Simulation summary

Formula  Space group  System  Theory  Result
Ta3CN2  Imm2  (010) slab, 13.5 Å film  GGA-PBEsol  mean nearest-neighbour (NN) spacing 2.054 Å; z_max − z_min of the slab's atomic positions 12.69 Å; shortest interatomic distance 1.963 Å
Ge2N2O  Cmc2_1  (010) slab, 5.8 Å film  GGA-PBE  mean nearest-neighbour (NN) spacing 1.788 Å; z_max − z_min of the slab's atomic positions 4.394 Å; shortest interatomic distance 1.754 Å
NiAs-type CuSn  P6_3/mmc  (10-10) slab, 14.3 Å film  GGA-PBEsol  mean nearest-neighbour (NN) spacing 2.567 Å; z_max − z_min of the slab's atomic positions 12.69 Å; shortest interatomic distance 2.473 Å
MgMnGe  -  (001) film, about 13 Å thick, with Ga for the outermost Mg  GGA-PBEsol  mean nearest-neighbour (NN) spacing 2.571 Å; vertical distance between the top and bottom atoms 10.09 Å; nearest-neighbor distance between a substituted site and the rest of the film 2.601 Å
ordered InP0.4As0.2Sb0.4  R3m  (11-20) slab, 4.4 Å film  r²SCAN  mean nearest-neighbour (NN) spacing 2.587 Å; z_max − z_min of the slab's atomic positions 3.194 Å; shortest interatomic distance 2.489 Å
AlGaScN3  Imm2  (010) slab, 6.5 Å film  GGA-PBEsol  mean nearest-neighbour (NN) spacing 2.073 Å; z_max − z_min of the slab's atomic positions 4.405 Å; shortest interatomic distance 2.031 Å
WTaC  P3m1  (11-20) slab, 7.7 Å film  GGA-PBEsol  mean nearest-neighbour (NN) spacing 2.091 Å; z_max − z_min of the slab's atomic positions 6.187 Å; shortest interatomic distance 2.035 Å
ordered In0.5Ga0.5Sb  P3m1  (11-20) slab, 6.7 Å film  GGA-PBEsol  mean nearest-neighbour (NN) spacing 2.687 Å; z_max − z_min of the slab's atomic positions 5.109 Å; shortest interatomic distance 2.622 Å
GaBP2  P3m1  (11-20) slab, 7.0 Å film  GGA-PBEsol  mean nearest-neighbour (NN) spacing 2.028 Å; z_max − z_min of the slab's atomic positions 6.032 Å; shortest interatomic distance 1.900 Å
CrLi2O3  C2/c  (001) slab, 9.3 Å film  GGA-PBE  mean nearest-neighbour (NN) spacing 1.815 Å; z_max − z_min of the slab's atomic positions 8.792 Å; shortest interatomic distance 1.693 Å
ordered CoP0.5As0.5  Pmn2_1  (010) slab, 10.4 Å film  GGA-PBEsol  mean nearest-neighbour (NN) spacing 2.238 Å; z_max − z_min of the slab's atomic positions 9.750 Å; shortest interatomic distance 2.177 Å
Cu4NaSb2  R-3m  (11-20) slab, 4.3 Å film  GGA-PBE  mean nearest-neighbour (NN) spacing 2.612 Å; z_max − z_min of the slab's atomic positions 2.170 Å; shortest interatomic distance 2.457 Å